Computed values

Compound	Space group	Case	Method	Remark	Surface energy per unit area [J m⁻²]	experiment
Pd6GeSi2	P-62m	(10-10) surface, 17.0 Å film	optB88-vdW	doubtful: it includes the strain energy of another functional's geometry	1.61	-
CNNb2	P-6m2	(11-20) surface, 6.0 Å thick	PET-OMAD-S (machine-learned potential)	-	2.72	-
Al4TaTi	Amm2	(0 1 0) surface, 3.9 Å thick	r2SCAN+SOC	doubtful: it includes the strain energy of another functional's geometry	1.98	-
NbC	F-43m	(110) surface, 5.1 Å film	LDA	-	2.40	NbC (Fm-3m): mean surface energy 2.35 J/m²
TaNO	C2/m	(001) surface, 19.2 Å film	GGA-PBE	doubtful: it includes the strain energy of another functional's geometry	1.10	-
LuORbS	R3m	(11-20) surface, 5.5 Å thick	r²SCAN	doubtful: it includes the strain energy of another functional's geometry	0.58	-
Rh3W	P63/mmc	(0001) surface, 8.7 Å thick	MACE-MPA-0 (machine-learned potential)	-	2.23	-
silicon(IV) selenide	I-42d	(1 1 0) surface, 10.6 Å thick	LDA	doubtful: it includes the strain energy of another functional's geometry	0.64	-
wurtzite cadmium(II) sulfide	P63mc	(10-10) surface, 10.9 Å thick	vdW-DF2	doubtful: it includes the strain energy of another functional's geometry	0.45	-
Mg2O3Zn	Immm	(0 1 0) surface, 8.6 Å thick	GGA-PBE	-	0.78	-
ordered CdSe0.5Te0.5	P3m1	(11-20) surface, 6.6 Å thick	PET-OMAD-S+D3(BJ) (machine-learned potential)	-	0.47	-
C2VZr	R-3m	(11-20) surface, 6.2 Å thick	GGA-PBEsol	-	3.00	-